Formula, Space group, Theory, Result
TiCo2Ge, P42/mmc, PET-OMat-S (machine-learned potential), GH 62.84 GPa; modulus of elasticity (Hill average) 166.1 GPa; max. Γ phonon freq. (computed cell) 309.8 cm⁻¹; E − E(Fm-3m ordering) 172.6 meV/atom; Poisson's ratio (Hill) 0.322; longitudinal sound velocity vl (polycrystalline) 5.545 km/s
Mg3Pb3Se5Te, "P3m1, no. 156", PET-OMat-S (machine-learned potential), cell volume per atom 33.8 Å³/atom